First-principles data

r²SCAN predicts that ordered BiSeI₀.₇₅Cl₀.₂₅ [Pm, #6] has a volume of 34.1 Å³ per atom.
r²SCAN predicts that Cu₈Co [I4/mmm, #139] has a volume of 11.5 Å³ per atom.
GGA-PBEsol predicts that ordered AgPtAl₀.₅Ga₀.₅ [Pm, #6] has a volume of 15.3 Å³ per atom.
GGA-PBEsol predicts that CoVTa [Ima2, #46] has a volume of 13.7 Å³ per atom.
PET-MAD-S 1.6 (machine-learned potential) predicts that HgFr₂F₂Cl₂ [I4/mmm, #139] has a volume of 28.4 Å³ per atom.
PET-OMat-S (machine-learned potential) gives Ag₃Sc₂Mg₂ [R3̄m, #166] a volume of 21.1 Å³ per atom.
r²SCAN gives GaZnMn₄C₂ [P6̄m2, #187] (remark: doubtful) a volume of 11.3 Å³ per atom.
r2SCAN+D3(BJ)-ATM predicts that ordered Li₃AcAs₁.₅P₀.₅ [Cm, #8] has a volume of 19.8 Å³ per atom.
r²SCAN predicts that CrAg₂Cs₂Te₄ [C2/m, #12] has a volume of 32.9 Å³ per atom.
MACE-MPA-0 (machine-learned potential) predicts that Ga₃AlInBP₆ [Cm, #8] has a volume of 20.3 Å³ per atom.
GGA-PBEsol predicts that In₂CaTeS₃ [C2, #5] has a volume of 26.5 Å³ per atom.
PET-OMAD-S (machine-learned potential) gives InGa4AlN3As3 [P3] a volume of 17.1 Å³ per atom.